DFT results

Compound  System  Method  Remark  ΔBE(In 3d) relative to the In mean in the defect-free film [eV]
a-InGaZnO₄ model prepared by cooling at 3 K/ps  In atom (with a share of the trapped electrons; neighbours O at 2.27, 2.30, 2.35, 2.44 and 2.51 Å; H at 2.03 Å; nearest metal Ga at 2.73 Å; 1.74 Å from the defect) at an O vacancy holding one H (charge -1; as H on metal; the missing O was bonded to 2 In and 1 Ga; nearest metals Ga at 1.7 Å, In at 1.8 Å, In at 2.2 Å, Ga at 3.3 Å and Zn at 3.5 Å)  HSE06 ΔSCF on r2SCAN geometries  not checked against measurements; a learned potential made the glass; it may ionize in a larger cell; metals trap two of the electrons, and in HSE06 such forms are almost never as stable as charge +1; without the cell's charged background, about 0.2 eV higher per unit of positive charge  -0.25